Computed values

According to DFT-r2SCAN, wolframite-type scandium niobate has an elastic stiffness C44 of 64.1 GPa, an elastic stiffness C55 of 97.2 GPa, an elastic stiffness C66 of 62.8 GPa, an elastic stiffness C15 of 1.1 GPa, an elastic stiffness C25 of -20.5 GPa and an elastic stiffness C35 of 18.4 GPa. According to DFT-r2SCAN, YSc2HfAs4 (#10) has an elastic stiffness C44 of 81.5 GPa, an elastic stiffness C55 of 81.5 GPa, an elastic stiffness C66 of 66.5 GPa, an elastic stiffness C15 of -21.7 GPa, an elastic stiffness C25 of 21.4 GPa and an elastic stiffness C35 of -1.0 GPa. At the r2SCAN+U level, Mn2SnF8 (C2/m) shows an elastic stiffness C11 of 154 GPa, an elastic stiffness C12 of 26.7 GPa, an elastic stiffness C13 of 56.7 GPa, an elastic stiffness C22 of 151 GPa, an elastic stiffness C23 of 46.5 GPa and an elastic stiffness C33 of 95.0 GPa. At the DFT-r2SCAN level, Sr2PtAuIn4 (#38) shows an elastic stiffness C11 of 84.6 GPa, an elastic stiffness C12 of 56.9 GPa, an elastic stiffness C13 of 26.1 GPa, an elastic stiffness C22 of 107 GPa, an elastic stiffness C23 of 43.6 GPa and an elastic stiffness C33 of 69.3 GPa.